Calculated properties

beta-Si3N4, carbon dopant on a nitrogen site, 2c (on the threefold axis) N site, charge +1, C relaxed off the site, no free-carrier scattering, 1e20 defects/cm³, averaged over directions by HSE06 (partly with r2SCAN force constants) + T-matrix and Boltzmann transport (remark: the same calculation in r2SCAN missed its lab check on dopants that give free carriers; the defect's scattering is probably a little low; this method makes the pure crystal's conductivity far too high) => extra thermal resistivity at T = 300 K 2.3 m K/kW